With r2SCAN, we obtain for LaNbO₄ (space group P2₁/c, monoclinic) an energy of the self-trapped hole level above the valence band maximum of 1.87 eV and an E_ST(h⁺) of 0.592 eV.

With r2SCAN, we obtain for monoclinic MgWO₄ an energy of the self-trapped hole level above the valence band maximum of 1.91 eV and an E_ST(h⁺) of 0.711 eV.

Calculations on NaMoO₂(AsO₄) (space group Pna2₁, orthorhombic) with r2SCAN yield an energy of the self-trapped hole level above the valence band maximum of 2.17 eV and an E_ST(h⁺) of 0.862 eV.

Calculations on Mg2Ge3O8 (space group C2/m) with r2SCAN+rVV10 yield an energy of the self-trapped hole level above the valence band maximum of 2.21 eV and an E_ST(h⁺) of 0.906 eV.

Calculations on K₃TaSe₄ (space group Pnma, orthorhombic) with r2SCAN+rVV10 yield an energy of the self-trapped hole level above the valence band maximum of 0.45 eV and an E_ST(h⁺) of 0.081 eV.

Calculations on TmOCl (space group R-3m, rhombohedral) with r2SCAN+rVV10 yield an energy of the self-trapped hole level above the valence band maximum of 1.39 eV and an E_ST(h⁺) of 0.389 eV.

With r2SCAN, we obtain for K₂TiSi₃O₉ (space group R3, rhombohedral) an energy of the self-trapped hole level above the valence band maximum of 2.73 eV and an E_ST(h⁺) of 1.141 eV.